amorphous InGaZnO4 (a-InGaZnO4), O atom (bonded to 1 In, 1 Ga and 2 Zn; 3.32 Å from the defect) at interstitial H (charge -1; as a hydroxyl; nearest metals Zn at 2.4 Å, Ga at 2.4 Å, Zn at 2.5 Å, In at 2.7 Å and In at 2.8 Å) by r2SCAN (remark: not checked against measurements; a learned potential made the glass; metals trap two of the electrons, and in HSE06 such forms are almost never as stable as charge +1; without the cell's charged background, about 0.2 eV higher per unit of positive charge; with the core hole its sign may differ) → initial-state O 1s core-level binding energy shift relative to the O average in the defect-free film 0.37 eV, initial-state O 1s core-level shift (CLS) from the same atom's binding energy in the pristine structure 0.20 eV